First-principles data

rhombohedral Y2RhIr3 (R-3m, #166); r2SCAN; NN Rh–Ir separation 2.66 Å; NN Y–Ir separation 3.12 Å